compound & space group & functional & bulk modulus B [GPa] \\
\hline
FeSi$_5$O$_{12}$ & #3 & r2SCAN+U & 35 \\
BiLu$_3$O$_6$ & #206 & r²SCAN & 155 \\
ordered HgTe$_{0.5}$S$_{0.5}$ & #122 & r2SCAN+rVV10 & 51 \\
SnPt$_3$Pd$_3$Si$_2$ & #174 & r²SCAN & 193 \\
Hf$_5$Sc$_2$S$_{13}$ & #146 & r2SCAN+rVV10 & 44 \\
SnIn$_2$ZnSb$_4$ & #121 & r2SCAN+rVV10 & 48 \\
AlYCaSiO$_6$ & #7 & r²SCAN & 219 \\
AlSi$_4$C$_4$N & #31 & r²SCAN & 224 \\
Zr9Ga2C6 & C2/m & r²SCAN & 120 \\
Nb$_5$CrO$_6$ & #123 & r²SCAN & 240 \\
SrAl2ThO6 & P4/mmm & r²SCAN & 212 \\
Pt$_4$Ni & #12 & r²SCAN & 248 \\